| Crystal | Space group | Case | Theory | Result |
|---|---|---|---|---|
| Y₂Rh₂Au | P4/mbm, #127 | - | GGA-PBEsol | average volume per atom 20 Å³/atom |
| Mg₃Ir₂Cu | C2/m, #12 | Ir-site Ni, 1 in 8 | MACE-MPA-0 (machine-learned potential) | substitution energy 0.3 eV |